Calculated properties

crystal, symmetry, case, method, mean electron effective mass [m_e]
Pt1 S6 Ti1 Zr1, -, "sheet, +1.5% in-plane biaxial strain", GLLB-SC, 1.14
Br3 Cs3 F3 Lu1, "R3m, rhombohedral", under an applied pressure of 1 GPa, DFT-PBE, 0.42
alpha-MgSO4, -, -1.5% uniaxial strain parallel to [010], SCAN, 0.49
O5 Pb3 Ti1, "I4/mcm, tetragonal", -, DFT-PBEsol, 0.85